Calculated properties

According to PET-OMat-S (machine-learned potential), the (11-20) surface of Ga2AlAs2Sb (P3m1) (4.2 Å film) has a surface energy per unit area of 0.4 J m⁻².

At the PBE level, the (100) surface of IrCuAl4 (I422) (9.1 Å film) shows a surface energy per unit area of 1.4 J m⁻².

According to PBE+D3, CaMg2Sb2 (10-11) (No. 164) (14.2 Å slab) (remark: doubtful: it includes the strain energy of another functional's geometry) has a surface energy per unit area of 0.9 J m⁻².

At the PBEsol level, HfTiMo2Si4 (100) (No. 12) (12.5 Å slab) shows a surface energy per unit area of 2.5 J m⁻².

According to MACE-MPA-0+D3(BJ) (machine-learned potential), Al3N2P (100) (No. 44) (6.7 Å slab) has a surface energy per unit area of 1.6 J m⁻².

At the PET-OMat-S (machine-learned potential) level, AgGaSeTe (11-20) (No. 156) (7.7 Å slab) shows a surface energy per unit area of -0.5 J m⁻².

According to PET-OMat-S (machine-learned potential), C54 titanium digermanide (001) (No. 70) (10.9 Å slab) has a surface energy per unit area of 1.3 J m⁻².

According to WC, rock-salt hafnium nitride (110) (9.5 Å slab) (remark: doubtful: it includes the strain energy of another functional's geometry) has a surface energy per unit area of 3.0 J m⁻².

According to SevenNet-0 (machine-learned potential), VMo2GeSi5 (010) (No. 8) (9.0 Å slab) has a surface energy per unit area of 1.1 J m⁻².

According to PBE, RuPdGe2 (100) (No. 4) (9.8 Å slab) has a surface energy per unit area of 0.9 J m⁻².

According to PW91, iron diantimonide (001) (No. 58) (4.7 Å slab) (remark: doubtful: it includes the strain energy of another functional's geometry) has a surface energy per unit area of 1.0 J m⁻².

According to PBE, SrCuSb (11-20) (No. 194) (6.7 Å slab) (remark: doubtful: it includes the strain energy of another functional's geometry) has a surface energy per unit area of 0.8 J m⁻².

According to PBEsol+D3(BJ), Ga2AlSb3 (100) (No. 44) (8.7 Å slab) (remark: doubtful: it includes the strain energy of another functional's geometry) has a surface energy per unit area of 0.8 J m⁻².

At the PBEsol level, LiAg3 (10-10) (No. 194) (9.8 Å slab) shows a surface energy per unit area of 1.0 J m⁻².

According to LDA, tetragonal tungsten disilicide (001) (3.9 Å slab) (remark: doubtful: it includes the strain energy of another functional's geometry) has a surface energy per unit area of 2.7 J m⁻².

At the PET-OMAD-S (machine-learned potential) level, TaW3 (0001) (No. 166) (5.6 Å slab) shows a surface energy per unit area of 3.6 J m⁻².

According to r²SCAN, the (100) surface of Au9HgSn2 (C2) (13.1 Å film) has a surface energy per unit area of 0.5 J m⁻².

At the r2SCAN+rVV10 level, the (001) surface of ScB12 (Fm-3m) (7.4 Å film) (remark: doubtful: it includes the strain energy of another functional's geometry) shows a surface energy per unit area of 4.3 J m⁻².

According to LDA, the (010) surface of AgTlSe (Pnma) (11.5 Å film) (remark: doubtful: it includes the strain energy of another functional's geometry) has a surface energy per unit area of 0.4 J m⁻².

According to r2SCAN+rVV10, Ga2S2Te (100) (No. 109) (7.2 Å slab) has a surface energy per unit area of 0.6 J m⁻².

According to CHGNet 0.3.0+D3(BJ) (machine-learned potential), beta-germanium nitride (0001) (7.7 Å slab) has a surface energy per unit area of 1.7 J m⁻².

According to PBE+D4, the (11-20) surface of Ga3AlAs3Sb (P3m1) (4.1 Å film) (remark: doubtful: it includes the strain energy of another functional's geometry) has a surface energy per unit area of 0.6 J m⁻².

According to PBE, L10 NiPd (110) (No. 123) (9.4 Å slab) (remark: doubtful: it includes the strain energy of another functional's geometry) has a surface energy per unit area of 1.7 J m⁻².

At the PET-MAD-S 1.6 (machine-learned potential) level, Al5PAs3Sb (11-20) (No. 160) (4.0 Å slab) shows a surface energy per unit area of 0.6 J m⁻².

At the PBEsol level, GaAlO3 (11-20) (No. 161) (4.9 Å slab) shows a surface energy per unit area of 1.7 J m⁻².

At the LDA level, ceria (100) (No. 141) (4.2 Å slab) shows a surface energy per unit area of 0.8 J m⁻². In the lab, CeO2 (Fm-3m) shows a mean surface energy of 0.86 J/m² (surface enthalpy, hydrated surface, averaged over facets, calorimetry on nanoparticles).

At the rigid-ion Morse (force field) level, θ-alumina (001) (No. 12) (10.9 Å slab) shows a surface energy per unit area of 2.4 J m⁻². In experiments on Al2O3 (phase not stated), the mean surface energy is 0.905 J/m² (polycrystal).

According to rev-vdW-DF2, AlB2-type lutetium diboride (11-20) (11.3 Å slab) (remark: doubtful: it includes the strain energy of another functional's geometry) has a surface energy per unit area of 2.8 J m⁻².

At the PET-OMAD-S (machine-learned potential) level, zinc-blende indium nitride (110) (10.6 Å slab) shows a surface energy per unit area of 1.5 J m⁻².

According to r²SCAN, alpha-aluminum (110) (14.2 Å slab) (remark: doubtful: it includes the strain energy of another functional's geometry) has a surface energy per unit area of 1.1 J m⁻². Measurements on Al (Fm-3m) find a mean surface energy of 0.98 J/m².

At the PBEsol level, Nb2Cr2CN (110) (No. 99) (6.4 Å slab) (remark: doubtful) shows a surface energy per unit area of 2.2 J m⁻².

According to PET-OMAD-S (machine-learned potential), CuGaSSe (11-20) (No. 156) (5.9 Å slab) has a surface energy per unit area of 0.2 J m⁻².